Simulation summary

compound	system	functional	remark	log10 of the attempt frequency for reaction from the adsorbed state in s⁻¹ at 250 °C	decadic logarithm of the rate coefficient in s⁻¹ for reaction out of the adsorbed state at 250 °C
amorphous Si$_3$N$_4$ with 4.3×10¹⁴ cm⁻² NH$_2$ and 4.3×10¹⁴ cm⁻² NH	reaction Mo(CO)6 → Mo(CO)5* + CO at a full inhibitor layer of CF3COOH (bound by CF3COOH + NH2* → C2O2F3* + NH3; 3.4 per nm²), less one molecule per cell,, 1.16 nm² cell, gas at 10 Pa	transition-state theory on r2SCAN+rVV10	not checked against measurements; its edge-sharing tetrahedra may be unusually reactive; one patch of a glass that a learned potential made; the slab has a lower form; with estimated vibrations	11.5	-2.1